MACE-MPA-0 (machine-learned potential) run on hafnium dioxide in C2/m finished: formation energy from the elements = -3.69 eV/atom; vs measured: HfO2 (phase not stated): formation enthalpy -1145 kJ/mol (298 K)
r2SCAN run on V₄GaS₈ in F4̄3m (remark: doubtful: it includes the strain energy of another functional's geometry) finished: formation energy from the elements = -1.14 eV/atom
r2SCAN run on TiTaGe4 in F222 finished: formation energy from the elements = -0.28 eV/atom
SevenNet-0 (machine-learned potential) run on YScAl₂N₄ in P2/m finished: formation energy from the elements = -1.38 eV/atom
PBEsol run on Ca₃Hf₃Pb₂C₂ in P4̄m2 finished: formation energy from the elements = -0.28 eV/atom
PET-OMat-S+D3(BJ) (machine-learned potential) run on Rb₂PbSnI₆ in P4/mmm finished: formation energy from the elements = -1.17 eV/atom
PBEsol run on CsCdAs3O6 in R3 finished: formation energy from the elements = -1.31 eV/atom
LDA run on AgBiSCl₂ in Cmcm (remark: doubtful: it includes the strain energy of another functional's geometry) finished: formation energy from the elements = -0.74 eV/atom
revTPSS run on Sc5InAlN7 in Cm (remark: doubtful: it includes the strain energy of another functional's geometry) finished: formation energy from the elements = -1.52 eV/atom
SCAN run on Pb₂TiNbO₆ in P4/mmm finished: formation energy from the elements = -2.40 eV/atom
PET-OMat-S (machine-learned potential) run on ZrSn₂N₄ in Pm finished: formation energy from the elements = -0.31 eV/atom
PBE run on PbSi5C5Sn in Cm finished: formation energy from the elements = 0.42 eV/atom